DFT results

Q: What does TASK on r2SCAN+rVV10 geometries give for 2H-stacked MoS2 (P63/mmc) in which fluorine substitutes for 2.08% of the sulfur atoms (impurity density 7.7×10²⁰ cm⁻³) (bulk layered crystal, periodic array of neutral dopants, at the undoped r2SCAN+rVV10 lattice, site symmetry m, no spin-orbit coupling) (remark: not checked against measurements; another form is close in energy, and other methods may prefer it)?
A: The energy of the conduction valley at K relative to the valley between Γ and K (undoped host) is -0.071 eV and the change on doping in the energy of the conduction valley at K relative to the valley between Γ and K is -0.039 eV.